{"compound": "RuCl(CO)₂(a) → RuCl(CO)(a) + CO(a) at the Al-terminated RuAl(100) surface", "method": "harmonic transition-state theory on RPBE//rev-vdW-DF2", "log10 kf(200 °C) in s⁻¹": -7.9, "log10 kf(300 °C) in s⁻¹": -4.5, "log10 kf(400 °C) in s⁻¹": -2.1, "log10 of the reverse rate constant in s⁻¹ at 300 °C, per site at unit coverages": 4.6}
{"compound": "reaction Ru(Me-amd)2(CO)* → Ru(Me-amd)2* + CO* on Ru(10-11)", "system": "Me-amd: N,N'-dimethylacetamidinate", "method": "harmonic transition-state theory on optB88-vdW//rev-vdW-DF2", "remark": "the same calculation in rev-vdW-DF2 missed its lab check on barriers", "log10 kf(200 °C) in s⁻¹": 10.6, "log10 kf(300 °C) in s⁻¹": 11.0, "log10 kf(400 °C) in s⁻¹": 11.4, "log10 of the reverse rate constant in s⁻¹ at 300 °C, per site at unit coverages": 7.2}
{"compound": "loss of one H atom from adsorbed SiH₂I to the surface, forming SiHI* and H*, on Si-terminated WSi₂(112) in the tetragonal phase", "method": "harmonic transition-state theory on RPBE//rev-vdW-DF2", "log10 kf(200 °C) in s⁻¹": 6.5, "log10 kf(300 °C) in s⁻¹": 7.5, "log10 kf(400 °C) in s⁻¹": 8.1, "log10 of the reverse rate constant in s⁻¹ at 300 °C, per site at unit coverages": 5.1}
{"compound": "SiC* → C* + Si* on Mo(110)", "method": "harmonic transition-state theory on r2SCAN+rVV10//rev-vdW-DF2", "remark": "the same calculation in rev-vdW-DF2 missed its lab check on barriers", "log10 kf(200 °C) in s⁻¹": 9.8, "log10 kf(300 °C) in s⁻¹": 10.4, "log10 kf(400 °C) in s⁻¹": 10.8, "log10 of the reverse rate constant in s⁻¹ at 300 °C, per site at unit coverages": 6.8}